PET-OMat-S (machine-learned potential) run on ScYN2 (No. 123) finished: formation enthalpy = -1.80 eV atom⁻¹
vdW-DF-cx run on TiMoTe4 (No. 31) (remark: doubtful: it includes the strain energy of another functional's geometry) finished: formation enthalpy = -0.37 eV atom⁻¹